First-principles data

(011) head-to-tail 90° domain wall in ferroelectric orthorhombic Hf0.75Zr0.25O2 (Pca21), a twin that exchanges b and c, by the operation (a,c,b), cations ordered with one Zr in each 12-atom cell; r²SCAN+rVV10 (remark: not checked against measurements); domain wall energy density: 351.4 mJ/m²; barrier for rigid one-step wall motion, O staying in its cation tetrahedron: 12.8 mJ/m²; threshold field E_th for barrierless rigid DW displacement at 0 K, O ions remaining in their cation tetrahedra: 1.1 MV/cm; polarization jump across the domain wall, O kept within its cation tetrahedron: 76.6 μC/cm2; expansion perpendicular to the domain wall: 10 pm
gas-phase dissociative electron attachment e⁻ + AlMe(NHMe) → AlMe + NHMe⁻; r²SCAN-D4//ωB97X-D3(BJ) (remark: not checked against measurements); minimum energy thermochemically required for the reaction at 0 K: 2.53 eV
perovskite polymorph of PbTiO3, (001) film at +1% biaxial strain, space group Amm2; LDA (remark: not checked against measurements); strain energy referenced to the fully relaxed, stress-free cell: 17.7 meV per formula unit; ⟨σ_∥⟩ (tension positive): 1.5 GPa
fluorinated bixbyite In2O3(111), with 3.4 F per nm², ligand transfer F* + HCl → Cl* + HF, which hands Cl to a top In atom (originally bonded to 3 O and 3 F), 1.78 nm² cell; transition-state theory on rev-vdW-DF2//r²SCAN+rVV10 (remark: r2SCAN+rVV10 missed its lab check on barriers; a barrierless path may exist); log10 of the gas-surface reaction rate per open site in s⁻¹ at 1 Torr and 150 °C, gas phase as the initial state: -0.3; log10 of the gas-surface reaction rate per open site in s⁻¹ at 1 Torr and 250 °C, gas phase as the initial state: 0.2; log10 of the gas-surface reaction rate per open site in s⁻¹ at 1 Torr and 350 °C, gas phase as the initial state: 0.6; common logarithm of the elementary-step rate constant in s⁻¹ at 150 °C, referenced to the adsorbed state: 7.2